Simulation summary

Compound	Symmetry	System	Functional	Average electron effective mass [m_0]
SnPb<sub>2</sub>TeO<sub>4</sub>Br<sub>2</sub>	Amm2	+1.2% biaxial strain in the (100) plane	r2SCAN+SOC	0.36